{"formula": "monoclinic Hg3Zn3Se2S2Te2", "sg": "No. 8", "xc": "PBEsol", "vt (polycrystal) [km/s]": 1.689, "elastic Debye temperature θD [K]": 190.3}
{"formula": "orthorhombic Ba4TeSeH4", "sg": "No. 65", "xc": "SevenNet-0 (machine-learned potential)", "vt (polycrystal) [km/s]": 1.610, "elastic Debye temperature θD [K]": 179.9}
{"formula": "Sc2GeSe4", "sg": "C2/m", "xc": "PBEsol", "vt (polycrystal) [km/s]": 2.416, "elastic Debye temperature θD [K]": 278.9}
{"formula": "InScGaY2N5", "sg": "Cm", "xc": "PBEsol", "vt (polycrystal) [km/s]": 2.611, "elastic Debye temperature θD [K]": 354.1}
{"formula": "monoclinic ordered ThSi0.25Ge0.75Se", "sg": "No. 12", "xc": "PBEsol", "vt (polycrystal) [km/s]": 2.507, "elastic Debye temperature θD [K]": 291.1}
{"formula": "monoclinic CsNa2TlCl4", "sg": "No. 10", "xc": "HSE06", "vt (polycrystal) [km/s]": 1.555, "elastic Debye temperature θD [K]": 166.3}
{"formula": "Sn2Si2CGe3", "sg": "Amm2", "xc": "SevenNet-0 (machine-learned potential)", "remark": "doubtful: it relaxed to a cell whose proportions differ from the given one's by over 8%", "vt (polycrystal) [km/s]": 2.014, "elastic Debye temperature θD [K]": 239.2}
{"formula": "monoclinic Cs2ZrBr5Cl", "sg": "No. 8", "xc": "PET-OMAD-S (machine-learned potential)", "vt (polycrystal) [km/s]": 1.137, "elastic Debye temperature θD [K]": 116.6}
{"formula": "monoclinic Li2HgSiS3Te", "sg": "No. 8", "xc": "PBEsol", "vt (polycrystal) [km/s]": 1.941, "elastic Debye temperature θD [K]": 229.9}
{"formula": "RbAuSeSO8", "sg": "P1", "xc": "PBEsol", "vt (polycrystal) [km/s]": 1.255, "elastic Debye temperature θD [K]": 164.9}
{"formula": "monoclinic Pb2CdSeSTe", "sg": "No. 8", "xc": "PBEsol", "vt (polycrystal) [km/s]": 1.664, "elastic Debye temperature θD [K]": 185.4}
{"formula": "tetragonal CaHgF4", "sg": "No. 123", "xc": "r2SCAN", "vt (polycrystal) [km/s]": 2.208, "elastic Debye temperature θD [K]": 307.2}